Crystal, Case, Theory, Remark, Reaction energy of ligand uptake [eV]
InF₃(011̄2), "reaction In(N2H4)* + N2H4(g) → In(N2H4)2* at a top In atom (originally bonded to 6 F), cell area 1.17 nm²", rev-vdW-DF2//r²SCAN+rVV10, not checked against measurements; a state may be metastable, -1.34
bare β-Ga2O3(010), "reaction GaCl3(NMe3)* + NMe3(g) → GaCl3(NMe3)2* at a top Ga atom (originally bonded to 3 O), 1.37 nm² cell", r²SCAN+rVV10, "not checked against measurements; a state may be metastable; the surface is metastable, as it has a lower form", -0.20
β-ZrF4(100) with one added ZrF4 unit, "reaction ZrH* + F* + SiH4(g) → ZrH2* + SiH3F(g) at the added Zr atom (originally bonded to 6 F), 1.54 nm² cell", rev-vdW-DF2//r²SCAN+rVV10, not checked against measurements, 0.75
α-AlF₃(011̄2) plus one AlF₃ unit, "reaction Al* + F* + CF3COOH(g) → Al(CF3COO)* + HF(g) at the added Al atom (originally bonded to 5 F), cell area 1.92 nm²", RPBE//r²SCAN+rVV10, not checked against measurements; a state may be metastable, 0.32
F-terminated m-HfO₂(1̄11) (18.3 F nm⁻²), "reaction Hf(NH2)3* + F* + NH3(g) → Hf(NH2)4* + HF(g) at a top Hf atom (originally bonded to 6 F; already out on the surface, 6.3 Å from its lattice site), rebuilt surface, 1.31 nm² simulation cell", RPBE//r²SCAN+rVV10, "not checked against measurements; the surface has many rebuilt forms, and lower ones may exist; the surface is metastable, as it has a lower form", 1.06
"GaN(0001), with three Cl for every four top Ga atoms", "reaction Ga(NH2)* + Cl* + NH3(g) → Ga(NH2)2* + HCl(g) at a top Ga atom (originally bonded to 3 N and 2 Cl), 1.05 nm² cell", r²SCAN+rVV10, not checked against measurements; a state may be metastable; the polar slab has an unscreened field, 0.66
SrF₂(111), "reaction Sr* + TMEDA(g) → Sr(TMEDA)* (TMEDA = tetramethylethylenediamine) at a top Sr atom (originally bonded to 7 F), cell area 1.29 nm²", RPBE//r²SCAN+rVV10, not checked against measurements, 0.24
GaF3(01-12) at its sixfold site, "reaction Ga* + F* + CH3OH(g) → Ga(OCH3)* + HF(g) at a top Ga atom (originally bonded to 6 F), 2.01 nm² cell", RPBE//r²SCAN+rVV10, not checked against measurements; a state may be metastable, 0.07
NiCl₂(101̄4) carrying one additional NiCl₂ formula unit, "reaction Ni* + Cl* + C2H6(g) → Ni(C2H5)* + HCl(g) at the added Ni atom (originally bonded to 4 Cl), cell area 1.44 nm²", ωB97M-V//r²SCAN+rVV10, not checked against measurements, 1.71
fluorinated α-Al₂O₃(0001) with 15.3 F/nm², "reaction Al* + F* + NH3(g) → Al(NH2)* + HF(g) at a top Al atom (originally bonded to 3 O and 3 F), cell area 1.37 nm²", r²SCAN+rVV10, not checked against measurements, 0.81
β-ZrF4(-111), "reaction ZrI* + F* + SiI4(g) → ZrI2* + SiFI3(g) at a top Zr atom (originally bonded to 6 F), 1.80 nm² cell", ωB97M-V//r²SCAN+rVV10, not checked against measurements, 0.28
amorphous SiO2 with 1.4 free OH per nm², "reaction Si(CF3COO)3* + CF3COOH(g) → Si(CF3COO)4* + H* (on O) at a top Si atom (originally bonded to 4 O), 1.45 nm² cell", RPBE//r²SCAN+rVV10, "not checked against measurements; a state is an ion pair, not a neutral adsorbed molecule; a state may be metastable; another Si also takes a fifth neighbour, which the equation doesn't show; crowded by its periodic images; one patch of a glass that a learned potential made; the site is in a strained three-membered ring; the surface is metastable, as it has a lower form", -0.27
CdF₂(111), "reaction Cd* + F* + H(Me2amd)(g) → Cd(Me2amd)* + HF(g) (Me2amd = N,N'-dimethylacetamidinate) at a top Cd atom (originally bonded to 7 F), cell area 1.50 nm²", ωB97M-V//r²SCAN+rVV10, not checked against measurements; a state may be metastable, 0.19